1. V3Ru5CuGe (R3m), element: Ge: PBEsol, harmonic Ge RMS thermal displacement per Cartesian direction at 298 K from PBEsol 0.063 angstrom